A Si dangling bond (backed by two Si and one Ge, a centre of the Pb family) near the interface of SiO2 on Si0.75Ge0.25(001) strained to Si (0.9 Å into the Si0.75Ge0.25 from interface 1, Fermi level at the VBM of Si0.75Ge0.25, against H2 molecules) was studied in DFT-HSE06 (remark: one site in one model; not checked against measurements), where its ΔEf (q = +1) from the H-terminated site equals 1.38 eV, its ΔEf (q = 0) from the H-terminated site equals 1.17 eV and its ΔEf (q = -1) from the H-terminated site equals 1.73 eV.

an O dangling bond (backed by one Si) near the interface of SiO2 on Si(111) (4.2 Å into a-SiO2 from interface 1 (EF = E_VBM of Si, μ set by H2 molecules)) was studied in DFT-r2SCAN (remark: one site in one model; the defect moves or rebonds away from this site; not checked against measurements), where its ΔEf (q = +1) from the H-terminated site equals 0.34 eV.